DFT results

crystal & space group & method & E_form [eV atom⁻¹] \\
\hline
PbTa2V2O11 & R-3m & OFR2 & -2.53 \\